DFT results

Crystal & Space group & System & Theory & Result \\
\hline
4H-silicon carbide & - & $\mathrm{Ca_{Si}}$, 4H polytype, charge -1, spin 1/2, on the quasi-cubic site of Si, about Cs symmetry, nucleus: Ca with 5 C at 2.23 to 2.95 Å, part of the defect, 2.23 Å from the atom with the most spin & r²SCAN on HSE06 geometries & ⁴³Ca quadrupolar coupling constant C$_{Q}$ -2.82 MHz; spin-up minus spin-down electron count in the atom's Voronoi cell 0.069 electrons \\
beta-gallium(III) oxide & C2/m, monoclinic & $\mathrm{Ca_{Ga}}$-$\mathrm{V_{O}}$ pair, charge +3, spin 1, on the Ga site with 4 O at a mean 1.84 Å and the O site with 3 Ga at a mean 1.91 Å, about C1 symmetry, nucleus: Ca with 5 O at 2.09 to 2.50 Å, part of the defect, 2.37 Å from the atom with the most spin & HSE06 & ⁴³Ca quadrupolar coupling constant C$_{Q}$ 2.43 MHz; quadrupole asymmetry parameter 0.29; spin-up minus spin-down electron count in the atom's Voronoi cell -0.007 electrons; PAW-sphere s spin population of the atom -0.003 electrons; PAW-sphere p spin population of the atom -0.001 electrons; d-orbital spin population in the atom's PAW sphere -0.005 electrons \\
wurtzite aluminum nitride & P6$_{3}$mc, hexagonal & $\mathrm{Ca_{Al}}$-$\mathrm{S_{N}}$ pair, charge +1, spin 1/2, about Cs symmetry, nucleus: Ca with 4 N at 2.16 to 2.47 Å and 1 S at 2.47 Å, part of the defect, 2.18 Å from the atom with the most spin & r²SCAN on HSE06 geometries & ⁴³Ca quadrupolar coupling constant C$_{Q}$ 3.28 MHz; spin-up minus spin-down electron count in the atom's Voronoi cell 0.044 electrons \\
α-Al2O3 & R-3c & Ca on Al's site next to Ge on Al's site, charge +2, spin 1, about C1 symmetry, nucleus: Ca with 6 O at 2.07 to 2.35 Å, part of the defect, 4.13 Å from the atom with the most spin & PBEsol on HSE06 geometries & ⁴³Ca quadrupolar coupling constant C$_{Q}$ 4.04 MHz; spin-up minus spin-down electron count in the atom's Voronoi cell 0.031 electrons \\